When Ag₅Ni (#65) is calculated with DFT-r2SCAN, the formation energy is 0.14 eV atom⁻¹.
When O₄SbSc (#14) is calculated with DFT-PBEsol, the electron effective mass is 0.46 m₀.
We ran DFT-PBEsol on Cd3ZnO4 (P-43m) (+0.5% biaxial strain in the (110) plane) and found that its volume is 14.9 Å³ per atom.
We ran PET-OMAD-S (machine-learned potential) on AgGaMg₂O₄ (#121) (+2.25% shear strain between [001] and [100]) (remark: without LO-TO splitting) and found that its highest Γ-point phonon frequency is 624 1/cm.